crystal	symmetry	case	theory	result
ordered In<sub>0.5</sub>Ga<sub>0.5</sub>P<sub>0.75</sub>As<sub>0.25</sub>	No. 115	-	PET-OMAD-S (machine-learned potential)	softest optical mode frequency at q = 0 (negative if unstable) 48.04 cm-1
Zn4O3S	I-42m	at 8 GPa	r2SCAN meta-GGA	softest optical mode frequency at q = 0 (negative if unstable) 107.4 cm-1; average high-frequency dielectric constant 4.831; direction-averaged n(0) 2.198
WGe2	I4/mmm	+0.75% uniaxial strain along [100]	DFT (PBEsol)	softest optical mode frequency at q = 0 (negative if unstable) 168.6 cm-1
Cs<sub>2</sub>Cd<sub>2</sub>SnTe<sub>4</sub>	No. 12	-3% uniaxial strain along [100]	r2SCAN meta-GGA	softest optical mode frequency at q = 0 (negative if unstable) 21.43 cm-1; average high-frequency dielectric constant 7.130; direction-averaged n(0) 2.670